Simulation summary

PBEsol predicts that RhNbTaTi (space group F-43m) has a computed band gap of 0.00 eV.
HSE06 predicts that TiRuAl2 (space group F-43m) has a computed band gap of 0.89 eV.
WC predicts that La3MnGa3Ge2 (space group P-62m) (remark: not the ground state) has a computed band gap of 0.00 eV.
HSE06 gives the (0 1 0) face of In2ScYN4 (space group P21/m) (d_slab = 5.0 Å) a computed band gap of 1.51 eV.
HSE06+D3 gives Hf4TeS3H4Br4 (space group R3m) a computed band gap of 2.70 eV.
HISS predicts that the (1 1 0) face of Zn4Ag3Rh (space group P4/mmm) (d_slab = 8.6 Å) has a computed band gap of 0.00 eV.
PBEsol+DMFT predicts that PdNi3Co12 (space group P-6m2) has a computed band gap of 0.00 eV.
HISS gives the (010) surface of Cs2Se (space group Fdd2) (9.6 Å film) a computed band gap of 2.52 eV.
PBEsol gives La2FeGe4 (space group Amm2) a computed band gap of 0.00 eV.
SG4 predicts that the (1 0 0) face of ZnLiFrPo2 (space group I-4m2) (d_slab = 6.8 Å) has a computed band gap of 0.80 eV.
r²SCAN gives the (1 0 0) face of Na4KI5 (space group I4/mmm) (d_slab = 9.3 Å) a computed band gap of 3.93 eV.
PBEsol+DMFT predicts that CoMn2Cr (space group P4/mmm) has a computed band gap of 0.00 eV.
r²SCAN gives the (1 0 0) face of Bi2S2Se (space group Immm) (d_slab = 12.2 Å) (remark: doubtful: the cells may differ in a second way, such as a distortion that only some of them made, so their differences needn't come from the stated change) a computed band gap of 1.58 eV.
HISS gives InPdNi3Gd (space group R3m) a computed band gap of 0.00 eV.
HISS predicts that W8V (space group I4/mmm) has a computed band gap of 0.00 eV.
PBEsol predicts that the (001) surface of ScIrAl2 (space group Cmcm) (10.5 Å film) has a computed band gap of 0.00 eV.
HSEsol predicts that a (001) film of Sr5Sn2 (about 8 Å thick, with Al for the outermost Sn) has a computed band gap of 0.00 eV.
HSE12s gives Nb2FeB2 (space group P4/mbm) a computed band gap of 0.00 eV.
PBEsol gives the (0 0 1) face of HfY2O5 (space group Cmcm) (d_slab = 10.8 Å) a computed band gap of 3.14 eV.
HSE06 predicts that Sn2TiZrZn2O10 (space group Cm) has a computed band gap of 4.39 eV.
HSE06 predicts that MoTaSiC3 (space group Cm) has a computed band gap of 0.00 eV.
HSE06 predicts that the (010) surface of BaZnO2 (space group Pna21) (3.7 Å film) has a computed band gap of 3.38 eV.
LDA predicts that ZnSc6Te2 (space group P-62m) has a computed band gap of 0.00 eV.
HSEsol predicts that a sheet of ZrTiSe4 has a computed band gap of 0.52 eV.